According to BEEF-vdW, a neutral Ge-on-Pt antisite in Ca2PtGe2 in C2/m (30-atom cell, from the pure elements) (remark: doubtful: it includes the strain energy of another functional's geometry) has an E_f of 1.64 eV. At the DFT-LDA level, Ga5Ge in Cmmm (remark: doubtful: it includes the strain energy of another functional's geometry) shows a formation enthalpy of 0.07 eV atom⁻¹. According to HSEsol, a film with its surfaces parallel to the (001) planes of Au2Ag8Zn (≈12-Å-thick layer, indices in the ordered crystal's lattice basis) has an E_vac − E_F of 4.31 eV. According to HSE06 hybrid DFT, BaAgF5 in P-1 has a formation enthalpy of -2.35 eV atom⁻¹. According to r2SCAN meta-GGA, MgZn5S3Te3 in P3m1 has a unit cell dimension a of 4.110 Å and a cell length c of 20.06 Å. At the SCAN level, the Sc(Hf) defect in Ba3Hf2O7 in I4/mmm (site fraction 1/4) (remark: doubtful) shows a net μ_spin per cell of 1 μ_B. According to DFT (PBEsol), Sr4SSe3 in Cmmm has a volume per atom of 29.0 Å^3/atom. According to PET-MAD-S 1.6 (machine-learned potential), Hf4AuZnN2 in P-6m2 (remark: without LO-TO splitting) has a maximum zone-center phonon frequency (no LO-TO splitting) of 514 cm-1. According to r2SCAN+D3(BJ), RbSr2BiO5 in Immm has a volume per atom of 17.0 Å^3/atom. According to HSE06 hybrid DFT, TaPdZn2(110) surface in P4/mmm (8.1 Å thick film) (remark: doubtful: it includes the strain energy of another functional's geometry) has a surface energy per unit area of 1.78 J m⁻². At the HSE06 hybrid DFT level, RbKCd2As2(11-20) surface in P-3m1 (11.3 Å thick film) shows a valence band maximum below the vacuum level of 4.22 eV. According to DFT-LDA, a neutral Sb-on-In antisite in a sheet of InSbSe3 (35-atom cell) (remark: doubtful) has an EA of 4.68 eV. According to r2SCAN meta-GGA, the (101) surface of V2Sn in I4/mmm (15.2 Å film) has a surface energy per unit area of 2.02 J m⁻². At the optB88-vdW level, the Na(Si) defect (site 2 of 3) in orthorhombic barium disilicide (site fraction 1/16) shows a calculated occupied-unoccupied gap of 0.000 eV. At the r2SCAN meta-GGA level, the (110) surface of YScIrNi in F-43m (4.6 Å film) shows a mean nearest-neighbour distance of 2.604 Å, a film thickness measured between the outermost atomic centers of 2.894 Å and a minimum distance between any two atoms of 2.580 Å. According to PET-OMat-S (machine-learned potential), BaCa2Br6 in P-31m has an elastic stiffness constant C44 of 9.96 GPa, a VRH Poisson's ratio of 0.336, a polycrystalline longitudinal elastic wave velocity v_l of 2.918 km/s, a transverse wave speed c_T in a polycrystalline solid of 1.450 km/s and an elastic Debye temperature θ_D of 143.9 K. At the HSE12s level, RbAuTe(11-20) surface in P6_3/mmc (9.4 Å thick film) shows a calculated VBM–CBM gap of 2.55 eV. According to r2SCAN+rVV10, the neutral V(Cr) defect in Ca3CrN3 in Cmcm (28-atom supercell) has an electronic DOS in a window of about ±0.4 eV centered on the Fermi energy of 0.145 states/eV per atom, a net μ_spin per cell of 0.000 μ_B and a largest atomic spin magnetic moment of 0.000 μ_B. At the HISS+SOC level, a film with its surfaces parallel to the (110) planes of KNa2Sb (slab thickness of about 8 Å) shows a calculated minimum direct band gap of 0.688 eV. At the HISS level, Sc2ZnAl3(10-10) surface in P6_3/mmc (9.2 Å thick film) shows an electronic DOS in a window of about ±0.2 eV centered on the Fermi energy of 0.537 states/eV per atom. At the DFT (PBEsol) level, Ca3Cu4Si2 in C2/m shows an electronic DOS in a window of about ±0.4 eV centered on the Fermi energy of 0.462 states/eV per atom. According to r2SCAN+D3(BJ), the O(N) defect (site 1 of 3) in InGa3Al2N6 in C2 (site fraction 1/18) has a calculated max. energy gap near E_F of 2.078 eV and a calculated occupied-unoccupied gap of 0.000 eV. According to r2SCAN meta-GGA, SrCa5HfO8 in Immm has a transverse wave speed c_T in a polycrystalline solid of 4.021 km/s and an elastic Debye temperature θ_D of 537.5 K. According to PET-OMat-S (machine-learned potential), Mn6Al11Tl in C2/m (small pair separation) (remark: not the ground state) has a pairwise interaction energy ΔE_int (positive = repulsive) of -0.125 eV.